Calculated properties

MS0 gives In4TeSeS2 (P1, triclinic) (remark: doubtful: it includes the strain energy of another functional's geometry) an energy relative to the Cm order with 50% unlike pairs of -1.816 meV/atom.
r²SCAN+rVV10 gives Sn4SeS3 (Pm, monoclinic) an energy relative to the Cm order with 50% unlike pairs of 0.209 meV/atom.